Calculated properties

Q: What does PBEsol give for the O_N defect (site 2 of 4) in W4NbCN4 (#156) (sublattice concentration 1/16)?
A: The ΔE_sub is -0.2 eV.

Task: estimate the r2SCAN+SOC result for the Se_S defect (site 1 of 3) in a sheet of Ga2In2S3Te3 (sublattice concentration 1/6) (remark: doubtful: it includes the strain energy of another functional's geometry).
Answer: ΔE_sub 0.1 eV

Task: estimate the HSE06 result for the Mg_Sc defect in Ga3RhSc3Si2 (#157) (sublattice concentration 1/9) (remark: doubtful: it includes the strain energy of another functional's geometry).
Answer: ΔE_sub 1.5 eV

Task: estimate the PBEsol result for the Li_Zn defect in ZnRh3La2P4 (#115) (sublattice concentration 1/4).
Answer: ΔE_sub -0.8 eV

Q: What does HSE06 give for Cu substituting for Nb in NbO (Pm-3m) (1 in 12)?
A: The ΔE_sub is 2.6 eV.

Q: What does r2SCAN+rVV10 give for the Bi_Ag defect (site 2 of 2) in Ag3PSe4 (#31) (sublattice concentration 1/12) (remark: doubtful: it includes the strain energy of another functional's geometry)?
A: The ΔE_sub is 0.6 eV.

Task: estimate the PET-OMat-S (machine-learned potential) result for Bi substituting for Sn (site 1 of 3) in Ca2IrPd3Sn4 (P-4m2) (1 in 16).
Answer: ΔE_sub 0.5 eV

Task: estimate the vdW-DF-cx result for the Mo_Ti defect in Ga2TiZr2 (#12) (sublattice concentration 1/7) (remark: doubtful: it includes the strain energy of another functional's geometry).
Answer: ΔE_sub 0.5 eV

Task: estimate the PET-OMat-S (machine-learned potential) result for Pt substituting for Fe in FeCo2Ga (Fm-3m) (1 in 8).
Answer: ΔE_sub 0.6 eV

Q: What does LDA give for the Si_B defect in In2BNP2 (#156) (sublattice concentration 1/4) (remark: doubtful: it includes the strain energy of another functional's geometry)?
A: The ΔE_sub is -0.3 eV.

Q: What does vdW-DF-cx give for the Li_Au defect (5-fold site) in CuAu3Ba2As4 (#21) (sublattice concentration 1/9) (remark: doubtful: it includes the strain energy of another functional's geometry)?
A: The ΔE_sub is -0.7 eV.

Q: What does r2SCAN+rVV10 give for the Pb_In defect in FeInF3 (#221) (sublattice concentration 1/8) (remark: doubtful: the cells may be in different spin or electronic states, so their differences needn't come from the stated change)?
A: The ΔE_sub is 0.0 eV.